DFT results

Q: What does rSCAN give for NaMgVO₄ (Cmcm, No. 63) (remark: doubtful: it includes the strain energy of another functional's geometry)?
A: The E_form is -2.68 eV/atom.

Task: estimate the LDA result for a (100) slab of InGa₂As₃ (Imm2, No. 44) (thickness t = 4.1 Å).
Answer: mean nearest-neighbor separation 2.421 Å, film thickness measured between the outermost atomic centers 2.569 Å and shortest interatomic distance 2.386 Å